First-principles data

When the band of the O-H stretch of OH bonded to Ga (5 modes per cell) at the reacting site before the step O-H* + MoO2Cl2 → O-MoO2Cl* + HCl on OH/H-terminated GaAs(110) (one OH on each surface Ga, one H on each surface As) (simulation cell of 1.4 nm²) is calculated with r²SCAN+rVV10, the average interatomic distance in the bonds that stretch is 0.964 Å and the bond-projected interatomic force constant in Cartesian coordinates is 49.4 eV/Å².